Computed values

TiTaNbRu3 (space group P3m1, No. 156) by PET-MAD-S 1.6 (machine-learned potential) → shear modulus (Hill average) 75.92 GPa, Young's modulus (Hill average) 199.8 GPa, elastic constant C11 283.5 GPa, elastic constant C12 129.6 GPa, elastic constant C13 127.0 GPa, elastic constant C33 291.9 GPa